Computed values

Compound	Space group	Case	Theory	Remark	Result
a-Al$_{2}$O$_{3}$-coated a-SiO$_{2}$	-	O atom (bonded to 1 Si at 1.60 Å and 1 Al at 1.71 Å with an angle of 119°; 3.6 Å from the defect's centre; 1.1 Å into the amorphous SiO2 from the interface) at interstitial H (charge -1; 1.5 Å into the amorphous Al2O3 from the interface) in a stack	r²SCAN ΔSCF on HSE06 geometries	atoms' shifts narrowly missed their lab check; one small model of the interface	ΔBE (O 1s, same atom, with defect minus without) -0.61 eV
a-HfO$_{2}$-coated a-SiO$_{2}$	-	O atom (bonded to 3 Hf at 2.00 to 2.65 Å; 3.8 Å from the defect's centre; 4.2 Å into the amorphous HfO2 from the interface) at a regular Hf atom (as a self-trapping site) (charge -2; 2.0 Å into the amorphous HfO2 from the interface) in a stack	PBEsol ΔSCF on HSE06 geometries	atoms' shifts narrowly missed their lab check; one small model of the interface; includes a wider rearrangement of the stack	ΔBE (O 1s, same atom, with defect minus without) -0.64 eV; initial-state part of the defect-induced O 1s BE shift (same atom, with vs. without the defect) -0.60 eV; O 1s ΔBE, final-state part (with defect minus without, same atom) -0.04 eV
clean Cu(111)	-	O atom (in C8H8O2Ru; bonded to C; one of 2 alike) of reacted tricarbonyl(1,3-cyclohexadiene)ruthenium (split into C8H8O2Ru (on Cu) and CO (on Cu)), at a coverage of 1.14/nm²	r²SCAN ΔSCF on r²SCAN+rVV10 geometries	not checked against measurements; other products may be lower	core-level O 1s binding-energy shift (relative to O bonded to C in gaseous Ru(chd)(CO)3, after adding the adsorbate-free surface's work function) -2.31 eV; initial-state part of the O 1s shift (relative to O bonded to C in gaseous Ru(chd)(CO)3, after adding the adsorbate-free surface's work function) 0.13 eV; final-state (screening) part of the O 1s shift (relative to O bonded to C in gaseous Ru(chd)(CO)3, after adding the adsorbate-free surface's work function) -2.44 eV
4H-SiC	P63mc	F on C's site next to interstitial O, 4H polytype, charge +1, on the C site with 4 Si at 1.89 Å, atom: O with 2 Si at 1.64 Å and 1 F at 2.07 Å, part of the defect	r²SCAN ΔSCF	such values missed their lab check	O 1s XPS chemical shift vs. O on the C site (q = +2) -2.51 eV; initial-state contribution to the O 1s core-level shift relative to substitutional O on the C site in charge state +2 -3.45 eV; final-state relaxation contribution to the O 1s BE shift (reference: O on the C sublattice at charge +2) 0.94 eV
alpha-quartz SiO$_{2}$	-	complex formed by Zr incorporated on the Si sublattice and a Si vacancy, charge 0, atom: O with 1 Si at 1.60 Å and 1 Zr at 2.07 Å, 1.7 Å from the defect	HSE06 ΔSCF on r²SCAN geometries	such values missed their lab check	change in oxygen 1s binding energy from its perfect-crystal value -1.94 eV
monoclinic ZrO$_{2}$	P2$_{1}$/c	C interstitial, charge +4, atom: O with 1 C at 1.29 Å and 3 Zr at 2.28 to 2.39 Å, 1.3 Å from the defect	r²SCAN ΔSCF	such values missed their lab check	O 1s core-level shift relative to the same site in the perfect crystal 4.33 eV; O 1s binding energy minus its site-averaged value in the defect-free lattice 4.10 eV; initial-state contribution to the O 1s core-level shift relative to the same site in the perfect crystal 3.56 eV; core-hole screening component of the oxygen 1s XPS chemical shift vs. the same crystallographic site in the defect-free crystal 0.77 eV
a-Si$_{3}$N$_{4}$ surface at coverages of 4.3 nm⁻² for NH$_{2}$ and 4.3 nm⁻² for NH	-	O atom (bonded to O, and to N of the surface) of intact adsorbed O3, at a coverage of 0.86/nm²	PBEsol ΔSCF on r²SCAN+rVV10 geometries	not checked against measurements; one small patch, and a learned potential made the glass; the surface is metastable, as it has a lower form; at best metastable, as a reacted form is lower; less sure, as electrons probably drifted into a level that the hole pulls down	ΔBE(O 1s) vs. O bonded to O in O$_{3}$(g) -4.41 eV
ordered Hf$_{0.5}$Zr$_{0.5}$O$_{2}$	Pc	complex formed by F incorporated on the O sublattice and a H interstitial, polar orthorhombic phase, Hf and Zr in alternate (001) planes, charge -2, on the O site with 2 Zr at 2.04 to 2.16 Å and 1 Hf at 2.13 Å, atom: O with 2 Hf at 2.05 to 2.14 Å and 2 Zr at 2.06 to 2.88 Å, 2.7 Å from the defect	r²SCAN ΔSCF	such values missed their lab check	O 1s core-level shift relative to the same site in the perfect crystal -0.66 eV; O 1s binding energy minus its site-averaged value in the defect-free lattice -0.45 eV; initial-state contribution to the O 1s core-level shift relative to the same site in the perfect crystal -0.66 eV; core-hole screening component of the oxygen 1s XPS chemical shift vs. the same crystallographic site in the defect-free crystal 0.00 eV
amorphous phase of In-Ga-Zn-O with 1:1:4 cation stoichiometry	-	O atom (neighbours Zn at 1.97 Å (which has 3 O), Zn at 1.99 Å (4 O), In at 2.12 Å (6 O), Zn at 2.15 Å (4 O); H at 2.24 Å; 2.04 Å from the defect) at an O vacancy holding one H (charge -1; as H on metal; the missing O was bonded to 4 Zn; nearest metals Zn at 1.5 Å, Zn at 1.7 Å, In at 2.1 Å, Zn at 2.7 Å and Zn at 3.3 Å)	r²SCAN ΔSCF	not checked against measurements; a learned potential made the glass; it may ionize in a larger cell; metals trap two of the electrons, and in HSE06 such forms are almost never as stable as charge +1; without the cell's charged background, about 0.2 eV higher per unit of positive charge	O 1s binding energy relative to the average for oxygen in the defect-free film -0.83 eV
a-HfO$_{2}$-coated a-In$_{3}$GaZn$_{2}$O$_{8}$	-	O atom (bonded to 1 In at 2.05 Å and 2 Hf at 2.06 to 2.16 Å; 0.3 Å into the amorphous In3GaZn2O8 from the interface) in a stack	PBEsol ΔSCF on HSE06 geometries	atoms' shifts narrowly missed their lab check; one small model of the interface	ΔBE(O 1s) vs. the amorphous In$_{3}$GaZn$_{2}$O$_{8}$ interior mean -0.51 eV; initial-state ΔBE(O 1s) vs. mean line in the a-In$_{3}$GaZn$_{2}$O$_{8}$ interior -0.62 eV; final-state screening component of the O 1s XPS shift from the mean line in the bulk-like region of the amorphous In$_{3}$GaZn$_{2}$O$_{8}$ 0.11 eV
Y$_{2}$O$_{3}$(111) (bixbyite, clean surface)	-	O atom (in C2H3O2; bonded to C, and to Y of the surface) of reacted acetic acid (split into C2H3O2 (on Y) and H (on O)), at a coverage of 0.52/nm²	r²SCAN ΔSCF on r²SCAN+rVV10 geometries	not checked against measurements; other products may be lower	O 1s binding energy shift relative to O bonded to C in gas-phase AcOH -1.34 eV; initial-state contribution to the O 1s core-level shift relative to O bonded to C in gas-phase AcOH 0.28 eV; final-state contribution to the O 1s core-level shift relative to O bonded to C in gas-phase AcOH -1.62 eV
a-HfO$_{2}$-coated MoS$_{2}$ monolayer	-	O atom (bonded to 1 H at 0.98 Å and 2 Hf at 2.11 to 2.12 Å; bonded to the added H; 6.4 Å into the amorphous HfO2 from the interface) at interstitial H (charge +1; 5.9 Å into the amorphous HfO2 from the interface) in a stack	r²SCAN ΔSCF on HSE06+D3(BJ) geometries	atoms' shifts narrowly missed their lab check; one small model of the interface	ΔBE (O 1s, same atom, with defect minus without) 2.16 eV
pristine TiN (100) facet	-	O atom (bonded to H and C, and to Ti of the surface; donating an H bond to O) of intact adsorbed hexafluoroacetylacetone (enol), at a coverage of 0.86/nm²	r²SCAN ΔSCF on r²SCAN+rVV10 geometries	not checked against measurements; at best metastable, as a reacted form is lower	core-level O 1s binding-energy shift (relative to O bonded to H and C in gaseous Hhfac, after adding the adsorbate-free surface's work function) -4.24 eV; initial-state part of the O 1s shift (relative to O bonded to H and C in gaseous Hhfac, after adding the adsorbate-free surface's work function) -2.02 eV; final-state (screening) part of the O 1s shift (relative to O bonded to H and C in gaseous Hhfac, after adding the adsorbate-free surface's work function) -2.22 eV
amorphous InGaZnO4	-	O atom (neighbours Ga at 1.90 Å (which has 4 O), In at 2.11 Å (5 O), In at 2.13 Å (5 O); 2.66 Å from the defect) at an O vacancy holding one H (charge -1; as H on metal; the missing O was bonded to 1 In, 1 Ga and 1 Zn; nearest metals In at 1.8 Å, Zn at 1.9 Å, Ga at 2.1 Å, In at 2.7 Å and In at 3.5 Å)	HSE06 ΔSCF on r²SCAN geometries	not checked against measurements; a learned potential made the glass; it may ionize in a larger cell; metals trap two of the electrons, and in HSE06 such forms are almost never as stable as charge +1; without the cell's charged background, about 0.2 eV higher per unit of positive charge	O 1s binding energy relative to the average for oxygen in the defect-free film 0.20 eV
monoclinic HfO$_{2}$	-	vanadium incorporated on the Hf sublattice, charge +1, atom: O with 1 V at 1.76 Å and 2 Hf at 2.23 to 2.27 Å, 1.8 Å from the defect	PBEsol ΔSCF on r²SCAN geometries	such values missed their lab check	O 1s core-level shift relative to the same site in the perfect crystal 0.82 eV; O 1s binding energy minus its site-averaged value in the defect-free lattice 0.58 eV
amorphous In-Ga-Zn oxide (In:Ga:Zn = 2:1:1)	-	O atom (neighbours Ga at 1.89 Å (which has 4 O), Zn at 2.02 Å (4 O), In at 2.27 Å (6 O), In at 2.35 Å (6 O)), defect-free, quenched sample 6	HSE06 ΔSCF on r²SCAN geometries	not checked against measurements; a learned potential made the glass	O 1s binding energy relative to the average for oxygen in the defect-free film 0.01 eV
α-Al2O3	R-3c	Y on Al's site, charge 0, atom: O with 4 Al at 1.87 to 2.05 Å, 3.1 Å from the defect	r²SCAN ΔSCF	such values missed their lab check	change in oxygen 1s binding energy from its perfect-crystal value 0.05 eV; initial-state contribution to the O 1s core-level shift relative to the perfect crystal 0.20 eV; final-state relaxation contribution to the O 1s BE shift from the perfect-lattice value -0.15 eV
pristine NiAl (110) facet	-	O atom (in CO; bonded to C) of reacted COS (split into CO (on Ni) and S (on Al and Ni)), at a coverage of 1.08/nm²	r²SCAN ΔSCF on r²SCAN+rVV10 geometries	not checked against measurements; other products may be lower	O 1s CLS vs. C-bonded O in gas-phase COS (WF of the adsorbate-free surface added) -3.22 eV; O 1s initial-state shift vs. C-bound O in COS(g), adsorbate-free surface work function added 0.19 eV; final-state contribution to the O 1s core-level shift relative to O bonded to C in gas-phase COS, with the work function of the adsorbate-free surface added -3.41 eV
monoclinic Ga$_{2}$O$_{3}$	-	N incorporated on the O sublattice, charge +1, on the O site with 3 Ga at 1.84 to 1.94 Å, atom: O with 1 N at 1.56 Å and 3 Ga at 2.02 to 2.23 Å, 1.6 Å from the defect	HSE06 ΔSCF on r²SCAN geometries	such values missed their lab check	O 1s core-level shift relative to the same site in the perfect crystal 2.66 eV; O 1s binding energy minus its site-averaged value in the defect-free lattice 2.79 eV
amorphous phase of In-Ga-Zn-O with 1:4:1 cation stoichiometry	-	O atom (neighbours Ga at 1.82 Å (which has 5 O), Ga at 2.05 Å (4 O), In at 2.21 Å (4 O); 2.05 Å from the defect) at an O vacancy holding one H (charge -1; as H on metal; the missing O was bonded to 3 Ga; nearest metals Ga at 1.8 Å, Ga at 2.0 Å, Ga at 2.3 Å, In at 2.8 Å and Ga at 2.9 Å)	HSE06 ΔSCF on r²SCAN geometries	not checked against measurements; a learned potential made the glass; metals trap two of the electrons, and in HSE06 such forms are almost never as stable as charge +1; includes a lasting rearrangement of the glass; without the cell's charged background, about 0.2 eV higher per unit of positive charge	O 1s binding energy relative to the average for oxygen in the defect-free film -0.17 eV
pristine MgO (100) facet	-	O atom (bonded to Mo, and to Mg of the surface; O-Mo 1.71 Å, O-surface Mg 2.18 Å) of intact adsorbed MoO2Cl2, at a coverage of 0.71/nm²	PBEsol ΔSCF on r²SCAN+rVV10 geometries	not checked against measurements; a bond of the surface opens; less sure, as electrons probably drifted into a level that the hole pulls down	O 1s binding energy shift relative to O bonded to Mo in gas-phase MoO$_{2}$Cl$_{2}$ -2.63 eV
(001)Si/HfSiO$_{4}$ structure	-	O atom (bonded to 2 Si at 1.64 to 1.65 Å with an angle of 141°; 0.1 Å into the Si from the interface) in a stack	r²SCAN ΔSCF on HSE06 geometries	atoms' shifts narrowly missed their lab check; one small model of the interface; includes this model's interface dipole	ΔBE(O 1s) vs. the amorphous HfSiO$_{4}$ interior mean -0.37 eV
amorphous phase of In-Ga-Zn-O with 3:2:1 cation stoichiometry	-	O atom (of a hydroxyl; neighbours In at 2.10 Å (which has 5 O), Zn at 2.17 Å (5 O), In at 2.41 Å (4 O); H at 0.979 Å; 0.98 Å from the defect) at interstitial H (charge -1; as a hydroxyl; nearest metals Zn at 2.3 Å, In at 2.5 Å, Ga at 2.6 Å, In at 2.8 Å and In at 3.4 Å)	HSE06 ΔSCF on r²SCAN geometries	a learned potential made the glass; it may ionize in a larger cell; metals trap two of the electrons, and in HSE06 such forms are almost never as stable as charge +1; without the cell's charged background, about 0.2 eV higher per unit of positive charge	O 1s binding energy relative to the average for oxygen in the defect-free film 1.09 eV
amorphous oxide of In and Zn in the atomic ratio 1:2	-	random atom, in the absence of defects	r²SCAN ΔSCF	not checked against measurements; a learned potential made the glass	ΔBE(O 1s) relative to the O mean in the defect-free film (max of 16 sites) 0.49 eV; 1-standard-deviation spread of the O 1s XPS chemical shift over 16 sites 0.28 eV; O 1s core-level binding energy shift relative to the O average in the defect-free film, averaged over the 3 sites bonded to 2 In and 2 Zn -0.01 eV; O 1s core-level binding energy shift relative to the O average in the defect-free film, averaged over the 3 sites bonded to 3 In and 1 Zn 0.08 eV; O 1s core-level binding energy shift relative to the O average in the defect-free film, averaged over the 4 sites bonded to 1 In and 3 Zn 0.06 eV; Zn 2p ⟨ΔE$_{b}$⟩ over 4 sites (zero at the mean Zn binding energy of the film without defects) 0.24 eV
amorphous oxide of In and Ga in the atomic ratio 1:2	-	O atom (of a hydroxyl; neighbours In at 2.16 Å (which has 6 O), In at 2.20 Å (5 O), Ga at 2.26 Å (6 O); H at 0.989 Å; 0.99 Å from the defect) at interstitial H (charge +1; as a hydroxyl; nearest metals Ga at 2.3 Å, In at 2.5 Å, In at 2.5 Å, Ga at 2.7 Å and Ga at 2.9 Å)	LAK ΔSCF on r²SCAN geometries	a learned potential made the glass; without the cell's charged background, about 0.2 eV higher per unit of positive charge	O 1s binding energy relative to the average for oxygen in the defect-free film 1.29 eV
(111)Si/SiO$_{2}$ structure	-	O atom (bonded to 2 Si at 1.62 Å with an angle of 148°; 2.5 Å from the defect's centre; 1.0 Å into the amorphous SiO2 from the interface) at interstitial H (charge +1; 0.7 Å into the Si from the interface) in a stack	r²SCAN ΔSCF on HSE06 geometries	atoms' shifts narrowly missed their lab check; one small model of the interface	core-level shift (CLS) of O 1s from its mean binding energy inside the pristine (defect-free) amorphous SiO$_{2}$ -0.14 eV
amorphous In-Ga-Zn oxide (In:Ga:Zn = 2:2:1)	-	O atom (of a hydroxyl; neighbours Ga at 2.07 Å (which has 5 O), In at 2.27 Å (5 O), In at 2.35 Å (6 O); H at 0.969 Å; 0.97 Å from the defect) at interstitial H (charge -1; as a hydroxyl; nearest metals Ga at 2.4 Å, In at 2.6 Å, In at 2.7 Å, In at 3.2 Å and In at 3.2 Å)	LAK ΔSCF on r²SCAN geometries	a learned potential made the glass; metals trap two of the electrons, and in HSE06 such forms are almost never as stable as charge +1; includes a lasting rearrangement of the glass; without the cell's charged background, about 0.2 eV higher per unit of positive charge	O 1s binding energy relative to the average for oxygen in the defect-free film 0.99 eV
amorphous In-Ga-Zn oxide (In:Ga:Zn = 5:1:6)	-	O atom (neighbours In at 2.06 Å (which has 6 O), In at 2.07 Å (5 O), Zn at 2.25 Å (5 O), In at 2.27 Å (6 O)), defect-free, quenched sample 1	r²SCAN ΔSCF	not checked against measurements; a learned potential made the glass	O 1s binding energy relative to the average for oxygen in the defect-free film -0.47 eV
amorphous oxide of In and Ga in the atomic ratio 3:1	-	O atom (of a hydroxyl; neighbours In at 2.12 Å (which has 5 O), In at 2.23 Å (6 O), In at 2.25 Å (6 O); H at 0.984 Å; 0.98 Å from the defect) at interstitial H (charge -1; as a hydroxyl; nearest metals In at 2.6 Å, In at 2.6 Å, In at 2.6 Å, In at 2.8 Å and In at 3.1 Å)	r²SCAN ΔSCF	a learned potential made the glass; it may ionize in a larger cell; metals trap two of the electrons, and in HSE06 such forms are almost never as stable as charge +1; includes a lasting rearrangement of the glass; without the cell's charged background, about 0.2 eV higher per unit of positive charge	O 1s binding energy relative to the average for oxygen in the defect-free film 1.19 eV
sandwich of non-crystalline Al$_{2}$O$_{3}$ between molybdenum (110) slabs enriched in oxygen by 6.2 atoms per nm²	-	O atom (bonded to 3 Al at 1.77 to 2.07 Å; 1.7 Å from the defect's centre; 3.1 Å into the amorphous Al2O3 from the electrode's outer plane) at an O vacancy (3.9 Å into the amorphous Al2O3 from the electrode's outer plane) in a stack	r²SCAN ΔSCF	atoms' shifts narrowly missed their lab check; one small model of the interface; the stack has a lower, rebuilt form; includes a wider rearrangement of the stack; the shift's zero is unsure by a few tenths of an eV	O 1s core-level shift relative to the mean binding energy 3 to 5.5 Å from the metal in defect-free amorphous Al$_{2}$O$_{3}$ -0.09 eV
Ru(0001) slab with H adatoms in threefold fcc sites at full monolayer coverage	-	O atom (in C3H2CoNO4; bonded to N, and to 2 Ru of the surface) of reacted Co(CO)3(NO) (turned into C3HCoNO4 (with H from the slab, on H and Ru)), at a coverage of 0.99/nm²	RPBE ΔSCF on r²SCAN+rVV10 geometries	not checked against measurements; other products may be lower	O 1s CLS vs. N-bonded O in gas-phase Co(CO)$_{3}$(NO) (WF of the adsorbate-free surface added) -4.10 eV
amorphous In-Ga-Zn oxide (In:Ga:Zn = 5:1:3)	-	O atom (of a hydroxyl; neighbours Zn at 2.03 Å (which has 4 O), In at 2.36 Å (6 O), In at 2.39 Å (6 O); H at 0.969 Å; 0.97 Å from the defect) at interstitial H (charge +1; as a hydroxyl; nearest metals Zn at 2.4 Å, In at 2.7 Å, Ga at 2.8 Å, In at 2.8 Å and Zn at 3.0 Å)	LAK ΔSCF on r²SCAN geometries	a learned potential made the glass; without the cell's charged background, about 0.2 eV higher per unit of positive charge	O 1s binding energy relative to the average for oxygen in the defect-free film 1.85 eV